Simulation summary

Calculations on B on N's site next to Mg on B's site in h-BN (space group P63/mmc) (at the measured lattice, charge +2, spin 1/2, about Cs symmetry, nucleus: B with 3 N at 1.44 to 1.47 Å, 2.66 Å from the atom with the most spin, mean of 2 alike) with HSE06 (remark: in a test radical the isotropic part was over 25% off the all-electron value) yield a principal ¹¹B hyperfine coupling constant of smallest magnitude of 4.26 MHz, an intermediate-magnitude principal value of the ¹¹B hyperfine tensor of 4.80 MHz, a ¹¹B principal hyperfine component Azz (largest in magnitude) of 7.29 MHz and a core spin-polarisation contribution to the ¹¹B Fermi contact term of -0.12 MHz.